Computed values

CsScTe2 [P63/mmc] / hybrid DFT (HSE06) / energy of formation -1.4 eV per atom
Al8NiTa2Ti [Fmmm], Fmmm order with 100% unlike pairs / DFT (r2SCAN) / energy of formation -0.3 eV per atom
stannous selenide (SnSe) [I4/mmm] / DFT (r2SCAN) / energy of formation -0.4 eV per atom [observed: SnSe (Pnma): formation enthalpy = -91 kJ/mol]
ordered TiSnS0.5Se3.5 [P3m1] / r²SCAN+D3(BJ) / energy of formation -0.6 eV per atom
Ba2Ag4Sn3Pb [P-4m2] / PET-OMAD-S (machine-learned potential) / energy of formation -0.4 eV per atom
ordered Ta0.5Nb0.5RuCo2 [Pmm2] / DFT (r2SCAN) / energy of formation -0.1 eV per atom
GeSe4Ta2 [C2/m] / DFT (PBEsol) / energy of formation -0.6 eV per atom
Mg5Ir6Al [Immm] / vdW-DF-cx / energy of formation -0.4 eV per atom